According to r²SCAN+rVV10//rev-vdW-DF2, the loss of one O atom from adsorbed RhO(CH2CHCH2) to the Rh(211) surface, leaving Rh(CH2CHCH2)* and O* (remark: the same calculation in rev-vdW-DF2 missed its lab check; the slab's lower magnetic state isn't used) has an activation barrier from the adsorbed reactant of 0.58 eV.